Calculated properties

Crystal	Symmetry	Functional	Resistivity–mean free path product along the worst axis [×10⁻¹⁶ Ω m²]
CoPrGe2	Cmcm	r2SCAN	52.8
Pd5SiBi	P4/mmm	r2SCAN	17.2